| compound | symmetry | case | method | density of states within about 0.2 eV of the Fermi energy [states/eV per atom] | Fermi-surface average of vF [10⁵ m/s] | ΔE vs. the undeformed cell [meV atom⁻¹] | average in-plane stress (σxx + σyy)/2 (tensile > 0) [GPa] |
|---|---|---|---|---|---|---|---|
| MoMnFeAl | P4mm | +2.4% biaxial strain parallel to (100) | r²SCAN | 0.376 | 2.805 | 18.88 | 9.953 |